First-principles data

Task: estimate the r2SCAN result for intermetallic Ca2Au3Al2 in Cmcm, no. 63.
Answer: energy width ΔE of the hyperbolic window 0.00 eV and mean ε2 over 800–2500 nm (interband only, no Drude term) 44

Q: What does r2SCAN+rVV10 give for C12H8Ca2O6 in P21/c, no. 14?
A: The formation energy from the elements is -0.85 eV atom⁻¹.